Simulation summary

DFT (PBEsol) run on Al₂O₃ (alumina) (space group No. 148), (112̄0) slab, slab thickness = 4.8 Å finished: E_vac − E_VBM = 7.0 eV
DFT-LDA run on InGaPSb (space group P3m1), (11-20) surface, 6.3 Å film finished: E_vac − E_VBM = 5.2 eV